Relaxed structures from a DFT study of O on N's site near the interface of SiO2 on Si3N4

They can include metastable forms and reference structures, such as a clean host or a free molecule. Learned potentials proposed many of the starting structures, and made any amorphous part.

A periodic cell (H11N80O76Si97, net moment 1 μB), relaxed in r2SCAN:
264
Lattice="11.3 0 0 0 11.3 0 0.0291 0.0511 25.4063" pbc="T T T"
O 6.318 10.125 0.134
Si 6.883 8.607 0.218
N 1.8 6.449 0.337
Si 3.216 9.701 0.303
O 10.51 10.574 0.312
O 8.964 5.889 0.389
N 10.723 7.838 0.404
Si 9.638 2.256 0.669
O 5.065 5.911 0.785
N 4.198 8.33 0.795
O 11.095 2.936 0.908
N 1.682 9.232 0.881
Si 1.167 2 1.041
Si 6.126 4.726 1.011
N 3.787 11.111 1.083
N 8.304 3.115 1.291
Si 3.478 3.828 1.342
Si 5.517 10.887 1.28
Si 10.024 6.599 1.395
N 6.274 1.024 1.614
O 2.574 2.522 1.652
N 5.109 3.509 1.73
N 9.269 0.873 1.799
N 6.634 7.917 1.801
Si 10.634 11.115 1.875
N 11.206 5.49 1.992
Si 1.533 6.12 1.965
Si 7.778 1.584 2.062
N 0.685 0.869 2.195
N 2.726 4.966 2.342
O 7.132 5.244 2.389
Si 5.022 8.373 2.36
Si 1.315 9.149 2.589
Si 5.512 2.127 2.734
Si 8.076 3.847 2.822
N 10.991 9.75 2.839
N 5.225 10.007 2.783
N 9.149 7.073 2.887
Si 3.768 10.968 2.884
Si 7.424 7.016 2.984
H 10.268 9.055 2.98
N 1.496 7.499 3.094
N 7.072 2.557 3.402
Si 11.007 4.604 3.461
H 3.642 6.816 3.452
N 2.393 10.146 3.511
N 4.331 1.196 3.609
N 0.897 3.412 3.727
N 9.504 3.844 3.742
N 4.411 7.434 3.661
Si 0.717 1.682 3.819
Si 2.418 4.235 3.867
H 9.735 1.879 4.106
N 10.465 1.26 4.42
N 11.173 5.971 4.634
Si 9.675 6.7 4.551
N 6.818 7.382 4.563
N 3.545 3.468 4.844
N 2.452 5.588 4.833
Si 1.396 6.853 4.766
N 1.965 1.118 4.869
Si 3.538 1.825 5.065
N 8.407 5.545 5.065
Si 1.891 10.696 5.102
H 7.427 2.429 5.235
Si 5.22 7.178 5.164
Si 9.019 4.024 5.484
N 0.32 10.407 5.664
Si 10.276 0.306 5.775
N 9.267 7.764 5.843
Si 7.784 6.837 5.925
N 8.091 2.686 5.968
N 4.91 5.648 5.983
Si 3.398 4.798 6.079
N 1.837 7.707 6.214
N 3.068 10.138 6.24
N 8.914 10.674 6.264
H 10.819 5.047 6.431
H 5.537 10.66 6.422
N 5.054 8.263 6.541
N 4.162 1.529 6.643
N 10.115 4.37 6.699
Si 3.343 8.516 6.801
Si 9.293 9.084 6.899
Si 4.274 11.142 6.973
N 10.73 0.862 7.298
N 2.213 5.184 7.408
Si 5.796 5.259 7.418
N 7.01 6.562 7.395
Si 0.357 10.65 7.376
Si 7.463 2.485 7.569
N 6.116 3.564 7.65
N 7.694 9.16 7.74
Si 1.803 6.796 7.754
Si 7.975 10.901 7.753
N 6.801 0.869 7.896
Si 6.322 8.139 7.852
N 10.754 9.298 7.949
Si 4.553 2.728 7.956
N 1.621 0.225 8.149
N 0.526 3.178 8.287
Si 10.211 3.82 8.284
N 3.15 7.697 8.329
Si 0.514 1.512 8.41
N 8.922 2.71 8.522
Si 1.893 4.089 8.664
N 4.206 10.872 8.697
N 4.913 5.555 8.845
N 3.163 3.073 8.911
N 0.558 6.975 8.964
Si 5.64 0.452 9.214
N 8.869 11.171 9.199
Si 0.225 8.627 9.314
Si 4.287 7.019 9.44
Si 2.592 10.986 9.441
N 5.601 8.166 9.458
Si 9.401 1.467 9.607
N 5.079 1.945 9.648
N 10.173 4.894 9.618
H 5.286 4.992 9.603
N 1.682 9.566 9.876
N 11.084 1.268 9.978
N 1.653 4.841 10.208
H 9.337 4.844 10.183
Si 0.209 5.768 10.229
N 6.429 10.703 10.291
Si 3.565 2.308 10.406
N 2.417 0.987 10.693
Si 8.022 11.201 10.679
Si 5.836 9.185 10.826
N 10.884 8.717 10.902
N 8.427 1.597 10.995
N 3.839 6.505 11.034
H 8.772 7.088 11.058
Si 0.656 0.87 11.379
Si 2.896 5.03 11.365
Si 1.161 9.232 11.475
N 3.654 3.491 11.719
Si 9.952 7.578 11.781
N 11.134 6.281 11.864
O 7.011 8.774 11.914
N 4.44 9.205 11.909
N 8.684 10.769 12.234
Si 3.747 7.659 12.311
N 0.932 10.689 12.297
N 2.018 8.03 12.414
Si 9.072 1.178 12.501
N 10.774 1.608 12.604
O 2.214 5.435 12.801
O 5.612 4.764 12.921
Si 1.13 6.632 12.948
Si 7.413 9.958 12.999
N 6.068 11.088 13.045
Si 4.529 3.562 13.244
N 9.607 8.206 13.335
Si 4.587 10.272 13.317
H 10.157 9.04 13.517
O 3.245 11.16 13.548
O 5.414 2.274 13.605
O 8.043 1.64 13.7
N 4.652 7.076 13.748
Si 1.684 10.765 13.819
Si 6.009 5.988 13.901
O 7.459 6.779 13.893
Si 6.5 1.166 13.97
Si 0.112 1.906 14.135
O 1.217 3.078 14.167
O 0.815 6.894 14.531
Si 8.408 7.973 14.527
O 3.612 3.774 14.62
O 0.888 0.575 14.651
O 1.514 9.442 14.703
N 7.553 9.465 14.652
N 4.828 9.568 14.904
O 10.274 2.244 15.215
Si 4.508 7.935 15.241
O 6.198 5.184 15.314
Si 2.257 3.301 15.402
O 6.374 0.552 15.488
Si 1.523 8.028 15.465
Si 6.27 10.208 15.631
O 3.043 7.63 15.837
O 9.111 7.791 15.972
O 2.441 1.883 16.233
O 5.627 7.421 16.332
O 1.514 4.359 16.445
Si 6.329 5.991 16.703
Si 10.25 2.014 16.806
O 10.494 5.795 16.823
O 0.814 8.239 16.896
O 8.762 1.543 17.155
Si 9.299 6.801 17.23
O 6.165 9.964 17.246
O 0.094 0.98 17.268
O 7.82 6.116 17.337
Si 1.701 0.908 17.354
Si 0.208 4.673 17.396
O 1.977 10.584 17.474
O 10.575 3.375 17.585
O 5.472 5.144 17.743
Si 1.224 9.266 18.094
O 4.698 2.792 18.346
Si 7.983 1.79 18.537
O 7.29 3.257 18.572
Si 5.842 10.773 18.615
O 6.843 0.706 18.722
O 2.272 1.582 18.721
Si 5.812 3.912 18.713
O 9.675 7.514 18.656
O 11.103 9.722 18.737
O 4.385 0.161 18.753
O 0.614 5.127 18.885
Si 3.839 1.648 19.109
O 2.101 8.414 19.196
Si 9.989 8.853 19.532
O 9.061 1.504 19.704
O 8.573 9.592 19.766
O 6.039 9.841 19.938
O 5.743 4.605 20.169
O 3.848 6.562 20.195
Si 0.755 4.978 20.483
Si 2.517 7.473 20.467
O 3.947 2.119 20.652
O 1.85 3.808 20.713
Si 7.382 9.848 20.848
O 1.331 6.441 20.934
O 10.613 8.741 21.043
Si 4.845 5.604 21.064
Si 8.977 0.993 21.234
O 10.67 4.546 21.277
Si 3.148 3.24 21.492
O 7.676 11.327 21.499
O 10.25 0.066 21.606
O 2.902 8.449 21.717
O 8.966 2.411 22.032
O 3.996 4.545 21.962
O 5.81 6.521 21.964
O 7.292 8.707 22.003
Si 10.845 9.955 22.122
Si 10.066 3.543 22.439
O 1.124 10.255 22.365
O 2.682 2.443 22.796
Si 6.827 7.394 22.85
O 11.299 2.655 22.969
Si 2.194 9.193 22.953
O 8.11 6.476 23.265
O 10.132 9.45 23.483
Si 1.42 2.903 23.659
O 9.38 4.329 23.695
O 1.464 4.583 23.751
O 1.282 8.127 23.779
O 3.692 6.515 23.999
O 3.225 9.808 24.059
Si 8.364 5.357 24.415
N 6.127 7.766 24.373
Si 2.548 5.479 24.576
H 9.502 1.842 24.703
O 1.512 1.847 24.887
O 6.951 4.722 24.99
Si 4.721 7.145 25.113
Si 9.973 9.254 25.071
O 3.391 4.236 25.195
Si 1.084 7.966 25.371
O 8.456 8.866 25.352

A periodic cell (H11N80O76Si97, charge +1), relaxed in r2SCAN:
264
Lattice="11.3 0 0 0 11.3 0 0.0291 0.0511 25.4063" pbc="T T T"
O 6.311 10.165 0.147
Si 6.872 8.643 0.223
N 1.8 6.48 0.338
Si 3.204 9.744 0.297
O 10.49 10.607 0.315
O 8.956 5.905 0.392
N 10.716 7.868 0.409
Si 9.623 2.291 0.668
O 5.047 5.954 0.799
N 4.185 8.376 0.808
O 11.078 2.968 0.926
N 1.667 9.276 0.869
Si 1.149 2.029 1.046
Si 6.105 4.765 1.008
N 3.772 11.157 1.086
N 8.285 3.147 1.289
Si 3.467 3.846 1.325
Si 5.5 10.926 1.282
Si 10.015 6.625 1.387
N 6.255 1.062 1.628
O 2.561 2.547 1.658
N 5.094 3.547 1.74
N 9.254 0.91 1.809
N 6.617 7.963 1.818
Si 10.612 11.148 1.872
N 11.201 5.52 1.99
Si 1.527 6.149 1.958
Si 7.763 1.619 2.063
N 0.667 0.899 2.208
N 2.713 4.975 2.337
O 7.117 5.279 2.391
Si 5.008 8.427 2.371
Si 1.294 9.203 2.568
Si 5.503 2.17 2.739
Si 8.064 3.881 2.816
N 10.97 9.788 2.841
N 5.205 10.063 2.798
N 9.132 7.086 2.889
Si 3.748 11.027 2.885
Si 7.406 7.035 2.974
H 10.255 9.078 2.954
N 1.466 7.553 3.075
N 7.06 2.597 3.408
Si 10.991 4.625 3.445
H 3.592 6.915 3.473
N 2.377 10.19 3.504
N 4.3 1.277 3.634
N 0.877 3.429 3.732
N 9.497 3.858 3.731
N 4.399 7.482 3.68
Si 0.7 1.697 3.83
Si 2.381 4.249 3.854
H 9.703 1.836 4.083
N 10.456 1.276 4.444
Si 9.649 6.705 4.543
N 11.154 5.995 4.632
N 6.808 7.367 4.572
N 2.41 5.675 4.734
Si 1.338 6.928 4.731
N 1.949 1.141 4.9
N 3.43 3.527 4.991
Si 3.511 1.864 5.119
N 8.401 5.535 5.076
Si 1.886 10.712 5.1
H 7.401 2.457 5.227
Si 5.216 7.205 5.168
Si 9.024 4.016 5.473
N 0.321 10.395 5.664
Si 10.275 0.294 5.779
N 9.251 7.757 5.848
Si 7.776 6.825 5.93
N 8.067 2.699 5.966
Si 3.297 4.988 5.97
N 4.864 5.658 6.016
N 1.841 7.701 6.217
N 3.073 10.138 6.227
N 8.911 10.664 6.267
H 10.834 5.024 6.399
H 5.55 10.674 6.4
N 5.059 8.272 6.553
N 4.17 1.529 6.683
N 10.145 4.336 6.676
Si 3.345 8.522 6.806
Si 9.289 9.071 6.903
Si 4.282 11.124 6.966
N 10.732 0.843 7.304
N 2.271 5.164 7.374
Si 5.784 5.257 7.44
N 6.995 6.541 7.397
Si 0.354 10.628 7.377
Si 7.466 2.476 7.563
N 6.059 3.532 7.644
N 7.693 9.147 7.746
Si 1.817 6.788 7.752
Si 7.98 10.887 7.756
N 6.794 0.859 7.914
Si 6.324 8.128 7.867
N 10.755 9.272 7.946
N 1.629 0.199 8.142
Si 4.668 2.542 8.095
N 0.577 3.153 8.258
Si 10.244 3.792 8.262
N 3.161 7.682 8.326
Si 0.526 1.487 8.409
N 8.926 2.704 8.509
Si 1.948 4.055 8.639
N 4.215 10.832 8.69
N 3.258 3.079 8.883
N 4.893 5.534 8.851
N 0.57 6.941 8.946
Si 5.66 0.36 9.241
N 8.879 11.159 9.192
Si 0.229 8.598 9.31
Si 2.59 10.958 9.438
Si 4.29 7.008 9.453
N 5.612 8.138 9.47
Si 9.402 1.458 9.604
N 10.21 4.849 9.607
H 5.256 4.97 9.613
N 5.095 1.852 9.709
N 1.686 9.539 9.869
N 11.087 1.266 9.972
N 1.7 4.821 10.17
H 9.373 4.8 10.17
Si 0.237 5.732 10.221
N 6.468 10.637 10.295
Si 3.565 2.29 10.427
N 2.412 0.985 10.669
Si 8.052 11.169 10.687
N 10.891 8.682 10.896
Si 5.86 9.134 10.855
N 8.432 1.573 10.992
N 3.852 6.492 11.04
H 8.784 7.045 11.054
Si 0.645 0.859 11.383
Si 2.918 5.016 11.363
Si 1.165 9.209 11.474
N 3.671 3.474 11.714
N 11.156 6.249 11.85
Si 9.961 7.539 11.781
O 7.036 8.738 11.936
N 4.455 9.181 11.912
N 8.704 10.748 12.239
Si 3.756 7.641 12.325
N 0.943 10.675 12.283
N 2.025 8.008 12.404
Si 9.079 1.165 12.505
N 10.78 1.598 12.601
O 2.221 5.408 12.788
O 5.612 4.749 12.928
Si 1.142 6.609 12.948
Si 7.431 9.937 13.012
N 6.085 11.069 13.034
Si 4.538 3.544 13.259
N 9.615 8.167 13.334
Si 4.603 10.256 13.32
H 10.188 8.982 13.532
O 3.255 11.143 13.526
O 5.418 2.249 13.594
O 8.048 1.629 13.694
N 4.652 7.059 13.756
Si 1.696 10.751 13.811
Si 6.011 5.969 13.918
O 7.46 6.758 13.903
Si 6.508 1.146 13.969
Si 0.119 1.897 14.138
O 1.22 3.071 14.168
O 0.829 6.877 14.527
Si 8.415 7.949 14.535
O 0.899 0.562 14.636
O 3.614 3.756 14.619
O 1.524 9.423 14.684
N 7.565 9.447 14.66
N 4.839 9.555 14.903
O 10.274 2.225 15.209
Si 4.513 7.925 15.249
O 6.19 5.166 15.328
Si 2.257 3.292 15.41
O 6.383 0.534 15.482
Si 1.528 8.017 15.467
Si 6.279 10.193 15.642
O 3.048 7.623 15.843
O 9.123 7.779 15.975
O 2.436 1.873 16.235
O 5.64 7.415 16.329
O 1.523 4.359 16.444
Si 6.333 5.982 16.715
Si 10.249 2.008 16.805
O 10.503 5.792 16.827
O 0.811 8.24 16.889
O 8.755 1.556 17.151
Si 9.306 6.793 17.24
O 0.088 0.969 17.262
O 7.827 6.106 17.337
O 6.157 9.959 17.252
Si 1.696 0.903 17.363
Si 0.217 4.669 17.4
O 1.975 10.58 17.474
O 10.588 3.369 17.577
O 5.468 5.155 17.761
Si 1.219 9.264 18.094
O 4.684 2.804 18.361
Si 7.975 1.798 18.535
O 7.28 3.263 18.578
Si 5.834 10.779 18.618
O 6.841 0.708 18.712
O 2.261 1.584 18.727
Si 5.803 3.919 18.729
O 9.674 7.512 18.664
O 11.097 9.72 18.733
O 4.378 0.171 18.755
O 0.619 5.125 18.888
Si 3.829 1.654 19.119
O 2.096 8.412 19.193
Si 9.984 8.856 19.535
O 9.056 1.516 19.7
O 8.566 9.593 19.768
O 6.031 9.85 19.941
O 5.739 4.611 20.186
O 3.845 6.571 20.205
Si 0.749 4.988 20.488
Si 2.513 7.48 20.469
O 3.933 2.122 20.665
O 1.838 3.815 20.731
Si 7.375 9.861 20.847
O 1.326 6.451 20.939
O 10.609 8.755 21.047
Si 4.84 5.613 21.076
Si 8.969 1.008 21.231
O 10.659 4.563 21.279
Si 3.141 3.249 21.502
O 7.67 11.341 21.496
O 10.243 0.085 21.607
O 2.895 8.466 21.715
O 8.954 2.427 22.03
O 3.987 4.556 21.975
O 5.799 6.532 21.983
O 7.28 8.728 22.011
Si 10.838 9.974 22.119
Si 10.049 3.561 22.435
O 1.116 10.277 22.368
O 2.673 2.46 22.814
Si 6.814 7.419 22.856
Si 2.189 9.217 22.946
O 11.282 2.678 22.98
O 8.101 6.51 23.278
O 10.123 9.472 23.485
Si 1.404 2.927 23.66
O 9.358 4.345 23.695
O 1.45 4.608 23.762
O 1.279 8.149 23.777
O 3.686 6.551 24.004
O 3.219 9.834 24.057
Si 8.352 5.38 24.412
N 6.116 7.801 24.385
Si 2.542 5.508 24.567
H 9.496 1.867 24.705
O 1.491 1.875 24.897
O 6.933 4.757 24.994
Si 4.707 7.186 25.12
Si 9.961 9.283 25.07
O 3.393 4.265 25.185
Si 1.077 7.996 25.365
O 8.448 8.892 25.374

A periodic cell (H11N80O76Si97, charge +1), relaxed in HSE06:
264
Lattice="11.3 0 0 0 11.3 0 0.0291 0.0511 25.4063" pbc="T T T"
Si 6.873 8.639 0.23
O 6.319 10.161 0.156
Si 3.213 9.737 0.303
O 10.482 10.603 0.329
O 8.977 5.899 0.385
N 1.804 6.481 0.355
N 10.722 7.872 0.428
Si 9.629 2.292 0.687
O 5.06 5.943 0.804
N 4.198 8.373 0.813
O 11.079 2.972 0.948
N 1.677 9.272 0.88
Si 6.118 4.754 1.013
Si 1.151 2.042 1.061
N 3.781 11.149 1.093
N 8.284 3.143 1.303
Si 3.475 3.85 1.337
Si 5.506 10.918 1.291
Si 10.02 6.621 1.392
N 6.262 1.052 1.64
O 2.563 2.555 1.675
N 5.102 3.542 1.745
N 9.261 0.916 1.821
N 6.619 7.957 1.823
Si 10.617 11.151 1.88
N 11.205 5.522 2.004
Si 1.529 6.152 1.975
Si 7.767 1.618 2.074
N 0.673 0.901 2.211
N 2.717 4.977 2.346
O 7.123 5.274 2.395
Si 5.015 8.424 2.377
Si 1.3 9.206 2.575
Si 5.507 2.164 2.742
Si 8.064 3.879 2.828
N 10.978 9.792 2.848
N 5.208 10.06 2.804
N 9.132 7.079 2.887
Si 3.753 11.025 2.889
Si 7.407 7.023 2.975
H 10.265 9.082 2.952
N 1.467 7.555 3.086
N 7.062 2.592 3.415
Si 10.993 4.627 3.456
H 3.591 6.917 3.475
N 2.381 10.191 3.51
N 4.304 1.274 3.636
N 0.875 3.426 3.735
N 9.498 3.86 3.741
N 4.4 7.481 3.682
Si 0.703 1.693 3.832
Si 2.377 4.243 3.855
H 9.716 1.855 4.101
N 10.46 1.274 4.446
Si 9.645 6.701 4.54
N 11.153 5.996 4.639
N 6.805 7.361 4.566
N 2.405 5.668 4.734
Si 1.339 6.925 4.735
N 1.954 1.14 4.898
N 3.426 3.525 4.992
Si 3.514 1.862 5.117
N 8.397 5.537 5.07
Si 1.888 10.714 5.105
H 7.408 2.461 5.222
Si 5.215 7.199 5.167
Si 9.023 4.022 5.478
N 0.322 10.401 5.667
Si 10.278 0.294 5.779
N 9.244 7.758 5.838
Si 7.772 6.83 5.922
N 8.066 2.705 5.965
Si 3.297 4.986 5.967
N 4.863 5.654 6.01
N 1.851 7.694 6.218
N 3.07 10.136 6.233
N 8.914 10.664 6.263
H 10.81 5.051 6.407
H 5.547 10.663 6.415
N 5.057 8.268 6.547
N 4.173 1.526 6.679
N 10.134 4.352 6.683
Si 3.347 8.52 6.805
Si 9.287 9.072 6.894
Si 4.277 11.124 6.97
N 10.724 0.839 7.311
N 2.277 5.162 7.371
Si 5.783 5.256 7.432
N 6.99 6.541 7.386
Si 0.346 10.627 7.38
Si 7.466 2.477 7.561
N 6.059 3.532 7.641
N 7.687 9.147 7.725
Si 7.975 10.885 7.745
Si 1.828 6.784 7.751
N 6.79 0.86 7.908
Si 6.321 8.126 7.854
N 10.751 9.266 7.939
N 1.625 0.2 8.13
Si 4.671 2.537 8.089
N 0.576 3.153 8.252
Si 10.245 3.793 8.264
N 3.167 7.681 8.324
Si 0.526 1.487 8.406
N 8.927 2.703 8.504
Si 1.95 4.054 8.632
N 4.208 10.835 8.691
N 4.898 5.533 8.844
N 3.259 3.077 8.873
N 0.577 6.938 8.937
Si 5.657 0.36 9.233
N 8.874 11.149 9.179
Si 0.232 8.593 9.299
Si 4.298 7.006 9.444
Si 2.583 10.963 9.428
N 5.618 8.135 9.458
Si 9.407 1.444 9.58
N 10.216 4.852 9.605
H 5.263 4.97 9.603
N 5.088 1.849 9.699
N 1.682 9.54 9.852
N 11.087 1.258 9.961
N 1.707 4.824 10.159
H 9.389 4.792 10.18
Si 0.246 5.734 10.211
N 6.467 10.636 10.282
Si 3.559 2.289 10.414
N 2.402 0.987 10.655
Si 8.05 11.167 10.674
Si 5.871 9.13 10.843
N 10.901 8.672 10.887
N 8.438 1.564 10.97
N 3.864 6.484 11.029
H 8.799 7.029 11.04
Si 2.927 5.014 11.35
Si 0.646 0.85 11.368
Si 1.172 9.202 11.458
N 3.669 3.469 11.702
N 11.17 6.248 11.841
Si 9.97 7.53 11.771
O 7.057 8.738 11.911
N 4.476 9.162 11.903
N 8.71 10.749 12.223
Si 3.767 7.63 12.315
N 0.952 10.668 12.263
N 2.04 8.008 12.388
Si 9.084 1.162 12.484
N 10.788 1.586 12.584
O 2.234 5.412 12.774
O 5.601 4.735 12.931
Si 1.157 6.613 12.934
Si 7.445 9.929 12.995
N 6.096 11.054 13.017
Si 4.529 3.528 13.25
N 9.61 8.16 13.318
Si 4.62 10.236 13.305
H 10.184 8.97 13.524
O 3.272 11.116 13.496
O 5.411 2.233 13.574
O 8.042 1.634 13.658
N 4.658 7.05 13.747
Si 1.713 10.742 13.785
Si 6.512 1.139 13.942
Si 6.01 5.958 13.912
O 7.456 6.749 13.888
Si 0.118 1.878 14.126
O 1.178 3.085 14.194
O 0.844 6.886 14.51
Si 8.411 7.936 14.519
O 0.94 0.568 14.606
O 3.596 3.726 14.603
N 7.572 9.438 14.642
O 1.527 9.424 14.666
N 4.855 9.545 14.887
O 10.251 2.139 15.188
Si 4.524 7.918 15.237
O 6.197 5.16 15.32
Si 2.243 3.291 15.413
O 6.397 0.528 15.454
Si 1.541 8.024 15.453
Si 6.29 10.191 15.62
O 3.058 7.629 15.826
O 9.115 7.762 15.958
O 2.421 1.88 16.244
O 5.642 7.402 16.319
O 1.535 4.372 16.445
Si 6.337 5.973 16.707
Si 10.246 1.985 16.788
O 10.512 5.806 16.837
O 0.832 8.249 16.877
O 8.76 1.544 17.166
Si 9.302 6.794 17.234
O 6.16 9.97 17.233
O 0.093 0.968 17.27
O 7.828 6.101 17.33
Si 1.698 0.903 17.373
Si 0.217 4.667 17.386
O 10.582 3.371 17.506
O 1.976 10.583 17.486
O 5.479 5.137 17.748
Si 1.228 9.26 18.094
O 4.693 2.802 18.386
Si 7.982 1.791 18.546
O 7.286 3.253 18.589
Si 5.843 10.775 18.607
O 6.851 0.699 18.713
O 2.274 1.577 18.732
Si 5.814 3.917 18.733
O 9.657 7.519 18.656
O 11.104 9.699 18.738
O 4.392 0.17 18.756
O 0.606 5.076 18.887
Si 3.838 1.647 19.13
O 2.106 8.408 19.189
Si 9.982 8.85 19.538
O 9.054 1.512 19.717
O 8.571 9.59 19.777
O 6.04 9.841 19.925
O 5.755 4.63 20.178
O 3.85 6.574 20.215
Si 0.75 4.97 20.483
Si 2.512 7.475 20.466
O 3.928 2.106 20.678
O 1.843 3.809 20.741
Si 7.373 9.856 20.845
O 1.324 6.44 20.909
Si 4.848 5.614 21.074
O 10.602 8.752 21.052
Si 8.967 0.997 21.242
O 10.663 4.551 21.279
Si 3.146 3.243 21.508
O 7.666 11.332 21.498
O 10.235 0.071 21.623
O 2.874 8.456 21.72
O 8.966 2.413 22.043
O 4.003 4.545 21.961
O 5.799 6.528 21.991
O 7.267 8.724 22.007
Si 10.833 9.962 22.131
Si 10.054 3.556 22.438
O 1.109 10.265 22.379
O 2.678 2.47 22.827
Si 6.813 7.417 22.858
O 11.29 2.691 22.996
Si 2.184 9.208 22.956
O 8.098 6.508 23.282
O 10.127 9.463 23.5
Si 1.412 2.941 23.672
O 9.353 4.346 23.684
O 1.462 4.616 23.776
O 1.28 8.145 23.795
O 3.691 6.548 24.024
O 3.215 9.826 24.064
Si 8.358 5.379 24.412
N 6.121 7.798 24.39
Si 2.548 5.511 24.588
H 9.505 1.876 24.721
O 1.495 1.899 24.913
O 6.948 4.752 25.004
Si 4.719 7.179 25.133
Si 9.961 9.279 25.084
O 3.394 4.265 25.2
Si 1.081 7.996 25.381
O 8.45 8.885 25.386
